DFT results

When the (111) surface of cuprite-type Ag2O in Pn-3m (10.7 Å film) is calculated with HSE06+D3(BJ)-ATM, the E_vac − E_CBM is 3.91 eV.

We ran LDA on a sheet of 1T-SnSe2 in P-3m1 (5 layers) and found that its E_vac − E_CBM is 5.64 eV. Experiment gives SnSe2 (P-3m1) an electron affinity of 5.18 eV (n-type).

We ran PBE on the (110) surface of stishovite (SiO2) in P42/mnm (8.9 Å film) and found that its E_vac − E_CBM is 4.27 eV. In experiments on SiO2 (amorphous), the electron affinity is 0.9 eV (300 K, approximate).

We ran LDA on ZnBeO2(110) in I-42d, no. 122 (6.1 Å thick layer) and found that its E_vac − E_CBM is 3.95 eV.

When Zn2SSe(11-20) in R3m, no. 160 (3.9 Å thick layer) is calculated with RPBE, the E_vac − E_CBM is 2.89 eV.

When Ga_Sn (next to 3 S and 3 Se) in a sheet of Sn3S2Se4 (sublattice concentration 1/9) is calculated with HSE06 (remark: doubtful), the E_vac − E_CBM is 6.31 eV.

We ran LDA on ZrO2(100) in Pca2_1, no. 29 (5.2 Å thick layer) and found that its E_vac − E_CBM is 4.00 eV. In experiments on ZrO2 (phase not stated), the electron affinity is 2.07 eV.

When AlGaN2(11-20) in R3m, no. 160 (7.8 Å thick layer) is calculated with PBE0@PBE, the E_vac − E_CBM is 3.02 eV.

We ran PBEsol on Pb2SeTe(11-20) in R-3m, no. 166 (8.9 Å thick layer) and found that its E_vac − E_CBM is 3.86 eV.

When In5P3Sb2(11-20) in R3m, no. 160 (8.7 Å thick layer) is calculated with PBEsol, the E_vac − E_CBM is 3.92 eV.

When a 2D sheet of GaIn2S3 is calculated with LDA, the E_vac − E_CBM is 4.38 eV.

We ran r²SCAN on the (100) surface of ZrGeO4 in I-4m2 (7.6 Å film) and found that its E_vac − E_CBM is 3.59 eV.